We ran transition-state theory on ωB97M-V//r2SCAN+rVV10 on PH3 adsorbed on SiOCH, modeled as methylated amorphous SiO2 with 2.8 Si-CH3 and 1.4 OH per nm² (slab cell with a surface area of 1.45 nm²) (remark: not checked against measurements; one patch of a glass that a learned potential made; the slab may have a lower form) and found that its Arrhenius activation energy of molecular desorption (250 °C) is 0.29 eV, its log10 of the rate constant of molecular desorption in s⁻¹ (150 °C) is 10.9, its log10 of the rate constant of molecular desorption in s⁻¹ (250 °C) is 11.6, its log10 of the rate constant of molecular desorption in s⁻¹ (350 °C) is 12.0 and its log10 of the rate constant of molecular desorption in s⁻¹ (450 °C) is 12.3.